DFT results

| Crystal | Symmetry | System | Functional | Remark | Result |
|---|---|---|---|---|---|
| zincblende zinc selenide | #216 | H_i, net spin 1 μB at charge 0 and 0 μB at charge -1 | DD-r2SCAN | one charge is never the lowest (negative U) | (0/-1) defect level above the top of the valence band 1.37 eV; (0/-1) defect level below the bottom of the conduction band 1.44 eV |
| Ni adatom on freestanding monolayer β-antimonene | - | - | rev-vdW-DF2 | depends on the cell's size; such values missed their lab check | (+1/0) defect level above the top of the valence band -0.17 eV; (+1/0) defect level below the bottom of the conduction band 1.40 eV; (+1/0) transition level referenced to vacuum -5.13 eV |
| cubic scandium oxide | #206 | Co_i | HSE06 | a lower state may be missing; less sure for a partly filled d or f shell; the host's gap may be too narrow; this method missed its lab check | (+3/+2) defect level above the top of the valence band 1.16 eV; (+3/+2) defect level below the bottom of the conduction band 4.55 eV; (+2/+1) defect level above the top of the valence band 2.75 eV; (+2/+1) defect level below the bottom of the conduction band 2.96 eV; (+1/-1) defect level above the top of the valence band 5.47 eV; (+1/-1) defect level below the bottom of the conduction band 0.24 eV |
| corundum (alumina) | - | Ta_i, net spin 1 μB at charge +4 and 0 μB at charge +3 | HISS | the same atoms are lower as another defect; an unsure charge correction; this method missed its lab check | (+4/+3) defect level above the top of the valence band 4.36 eV; (+4/+3) defect level below the bottom of the conduction band 5.09 eV |
| Ru atom dissolved interstitially in amorphous SiBCN with 8% H content | - | mean over cells' lowest sites | DD-PBE0 on r2SCAN geometries | not checked against measurements; the glass is a bond-switching model; the guest binds to a flaw of the glass in some cells; charge or spin leaves the guest in some cells | (+2/+1) defect level above the top of the valence band 1.74 eV |
| Pd_Mo in free-standing monolayer 2H-MoS2 | - | - | rev-vdW-DF2 | such values missed their lab check | (+1/0) defect level above the top of the valence band 0.26 eV |
| 4H-silicon carbide | - | P_Si–Ti_Si center, in its lowest form at each charge | r2SCAN | not checked against measurements | (+1/0) defect level above the top of the valence band 2.16 eV; pressure coefficient of ε(+1/0) − EV 10 meV/GPa; rate of change with pressure of EC − ET for the (+1/0) level -8 meV/GPa |
| Os_Mo in free-standing monolayer 2H-MoTe2 | - | - | dielectric-dependent range-separated hybrid r2SCAN | a charge is only barely stable; such values missed their lab check | (+2/+1) defect level above the top of the valence band 0.11 eV; (+2/+1) defect level below the bottom of the conduction band 1.79 eV; (+2/+1) transition level referenced to vacuum -5.29 eV |
| zincblende cadmium sulfide | - | Ni_i | HSE06 | a lower state may be missing; less sure for a partly filled d or f shell; this method missed its lab check | (+2/+1) defect level above the top of the valence band 0.76 eV; (+2/+1) defect level below the bottom of the conduction band 1.35 eV |
| ordered AlSb0.75As0.25 | #215 | Ru_i, an ordered alloy | r2SCAN+rVV10 with HSE06 band edges | a lower state may be missing; spin-orbit coupling matters here, and is left out; less sure for a partly filled d or f shell | (+2/+1) defect level above the top of the valence band 0.44 eV; (+2/+1) defect level below the bottom of the conduction band 0.98 eV; (+1/0) defect level above the top of the valence band 0.74 eV; (+1/0) defect level below the bottom of the conduction band 0.69 eV |
| Ru on N's site in free-standing monolayer h-BN | - | - | HSE06 | such values missed their lab check | (+1/0) defect level above the top of the valence band 0.82 eV; (+1/0) transition level referenced to vacuum -5.75 eV; (0/-1) defect level above the top of the valence band 3.85 eV; (0/-1) transition level referenced to vacuum -2.71 eV |
| orthorhombic lead zirconate | - | Ge_Pb, on the 4g site with 4 O neighbours at a mean 2.50 Å | r2SCAN with HSE06 band edges | a charge may not be stable; the host's gap is unsure | (0/-2) defect level above the top of the valence band 3.73 eV; (0/-2) defect level below the bottom of the conduction band 0.13 eV |